Simulation summary

We ran HSE06-D3(BJ)//r²SCAN+rVV10 on the reaction O-H* + butanal → O-(butanal·H)* on amorphous WO3 slab with a surface OH density of 4.1 per nm², modeling the native oxide on tungsten (1.46 nm² periodic slab model) (remark: not checked against measurements; one patch of a glass that a learned potential made) and found that its energy change of reaction from isolated reactants to adsorbed products is -0.87 eV.
We ran rev-vdW-DF2 on H2* + F* → HF* + H* on Mo(110) (7.1 F/nm² precoverage) (periodic surface cell of 1.12 square nanometres) (remark: this method missed its lab check on clean surfaces' barriers; the layer rearranges into a higher form than its reference, and a lower one may exist; the clean surface's value is doubtful) and found that its ETS(covered) − ETS(clean), both relative to the gas phase is 0.63 eV.
We ran harmonic transition-state theory on rev-vdW-DF2 on SiH3I* → SiH3* + I* on Si-terminated C54-TiSi2(111) (15.4 preadsorbed Si/nm²) (periodic surface cell of 1.36 square nanometres) (remark: this method missed its lab check on clean surfaces' barriers; the surface itself rearranges; the layer is metastable) and found that its 200 °C forward rate constant, log10(k/s⁻¹) is 8.2, its 300 °C forward rate constant, log10(k/s⁻¹) is 8.9, its 400 °C forward rate constant, log10(k/s⁻¹) is 9.3 and its log10 of the probability of reaction per surface impingement from the gas at 300 °C is -2.6.
When F diffusion away from the bulk at the Si-terminated TaSi2(10-12) surface (1.0 F nm⁻², initial state: lowest-energy site 2.15–4.3 Å deep, final state: lowest-energy site ≤ 2.15 Å deep) is calculated with rev-vdW-DF2 (remark: not checked against measurements; a host atom moved far off its site; the saddle leads to a state with a displaced host atom), the overall barrier height excluding zero-point energy is 0.61 eV, the zero-point vibrational energy (ZPVE) correction to the barrier height is 0 eV and the frequency factor at 300 °C is 4e+12 s⁻¹.
We ran r2SCAN on vacant O site near the boundary between non-crystalline HfO2 and non-crystalline SiO2 (a-HfO2 side, 5.5 Å from interface 1, site with 3 Hf nearest neighbors) (remark: one site in one model; a lower structure may be missing; the same calculation in HSE06 missed its lab check) and found that its effective correlation energy U (negative for negative-U behavior), charge state +1 is 0.69 eV.
We ran binary-encounter-Bethe (BEB) theory on Hartree-Fock orbitals with an ωB97M-V threshold on gaseous Ge(NMe2) (name: (dimethylamido)germanium) (remark: not checked against measurements) and found that its total electron impact ionisation cross-section at 8 eV is 0.504 Å², its total electron impact ionisation cross-section at 10 eV is 1.12 Å², its total electron impact ionisation cross-section at 12 eV is 1.98 Å², its total electron impact ionisation cross-section at 15 eV is 3.23 Å², its total electron impact ionisation cross-section at 20 eV is 5.67 Å² and its total electron impact ionisation cross-section at 30 eV is 9.04 Å².
When a vacancy of N next to interstitial H in Si2N2O in Cmc21 (charge +1, spin 1/2, about C1 symmetry, nucleus: O with 2 Si at 1.59 to 1.64 Å, 4.62 Å from the atom with the most spin) is calculated with HSE06 (remark: this charge is never the stable one), the isotropic part of the ¹⁷O hyperfine tensor is -16.1 MHz, the ¹⁷O anisotropic HFCC A_aniso (A∥ = A_iso + 2A_aniso) is -5.78 MHz, the ¹⁷O quadrupole coupling constant is -5.00 MHz, the η_EFG is 0.18, the net spin within the atom's Voronoi cell is 0.032 electrons and the s-orbital spin population in the atom's PAW sphere is 0.002 electrons.
When a near-interface N dangling bond with mixed back bonds (two Ga, one Al) for SiO2 on polar-oriented Al0.25Ga0.75N (0.8 Å into the Al0.25Ga0.75N from interface 2, the N face, (000-1), of Al0.25Ga0.75N against SiO2, total charge 0, reaction: N• + H2 → N-H + H) is calculated with RPBE (remark: one path at one site in one model; the start is hardly a minimum; the reactants have a lower arrangement; not checked against measurements), the energy of the reaction-path starting point relative to the neutral dangling bond and H2 at infinite separation is 0.93 eV.
When interstitial Cd (Cd_i) in diamond cubic silicon in Fd-3m (charge +1, spin 1/2, about Td symmetry, nucleus: Si with 4 Si at 2.35 to 2.46 Å and 1 Cd at 2.80 Å, 2.8 Å from the atom with the most spin, mean of 6 alike) is calculated with HSE06 (remark: this charge is never the stable one; probably depends on the cell's size; the isotropic part lacks core polarization), the Si-29 contact hyperfine constant is -19.0 MHz and the axial spin-dipolar term b of the ²⁹Si A-tensor (A∥ = a_iso + 2b) is 0.16 MHz.
When the gas-phase silylation In(CH3)3 + SiH2Cl2 → In(SiHCl2)(CH3)2 + CH4 is calculated with ωB97X-D3(BJ), the distance between the In and C atoms of the reacting bond in the first reactant is 2.15 Å, the Mayer's bond order for the reacting indium-carbon bond in the first-listed reactant is 1.03, the In partial charge in the first reactant (Hirshfeld scheme) is 0.60 e, the bond distance d(H–Si) (reactant 2, reacting bond) is 1.47 Å and the Mayer bond order in reactant 2 of the H–Si bond involved in the reaction is 0.94.
When Nb_Mo in free-standing monolayer 2H-MoTe2 is calculated with HSE06 (remark: such values missed their lab check), the charge-state transition level (0/-) referenced to the VBM is 0.47 eV, the charge-state transition level (0/-) under the CBM is 1.09 eV and the position of the 0/-1 defect transition level relative to E_vac is -4.74 eV.
We ran CCSD(T)//ωB97X-D3(BJ) on the gas-phase dissociation MoO2MeCl → Mo(O)MeCl + O (remark: not checked against measurements; some of this molecule's thresholds have a large triples correction) and found that its BDE(0 K) is 6.53 eV.